SbFeO3 (R3m) | LDA | atomic volume 11 A^3/atom
NiPtCo₂ (Cmmm), uniaxial [001] strain of -2.25% | PBEsol | largest Ni–ligand distance in the first coordination shell 2.554 Å | average transverse strain 0.569 %